crystal, symmetry, theory, result, experimental value
SrPt5Te, "P4/mmm, no. 123", r²SCAN, density 14.85 g/cm³; energy above competing phases 444 meV/atom; cohesive energy 4.81 eV/atom; states at Fermi level 0.42 per eV per atom, -
Tl2NiCoCl6, "P21/m, no. 11", r2SCAN+U+rVV10, volume 23.2 Å³ per atom, -
chalcopyrite TlAgSe2, I-42d, HSE, theoretical band gap 0.06 eV, TlAgSe2 (phase not stated): band gap 0.7 eV
HgIn2S4, "Fd-3m, no. 227", r²SCAN, formation energy -0.64 eV per atom, -
CsAlI4, P212121, r²SCAN, density 3.58 g/cm³; energy above competing phases 12 meV/atom; cohesive energy 2.74 eV/atom, -
K2NaSbS3, "Cc, no. 9", HSE, theoretical band gap 3.45 eV, -
OsBe3, "Pmmn, no. 59", r²SCAN, volume 9.3 Å³ per atom, -
LaAuAs2, P4/nmm, GGA-PBE, formation energy -0.81 eV per atom, -
La(OH)Se·2H2O, "Amm2, no. 38", r2SCAN+rVV10, volume 12.1 Å³ per atom, -
NbVSi4, P6422, r²SCAN, magnetic moment 0.00 μB per atom, -
Fr3Ni2Cl7, "Cmmm, no. 65", r2SCAN+U, volume 31.2 Å³ per atom, -
KMnO2, "Pnma, no. 62", r2SCAN+U+rVV10, magnetic moment 0.00 μB per atom, -
BaMg2Si2, "I4/mmm, no. 139", GGA-PBE, density 3.35 g/cm³; energy above competing phases -8 meV/atom; cohesive energy 3.15 eV/atom; states at Fermi level 0.24 per eV per atom, -
cubic antiperovskite Sr3AsN, -, GGA-PBE, volume 26.7 Å³ per atom, -
RbHfOF3, "P21/m, no. 11", r²SCAN, volume 13.2 Å³ per atom, -
MgFeBeH6, "I-4, no. 82", r²SCAN, magnetic moment 0.00 μB per atom, -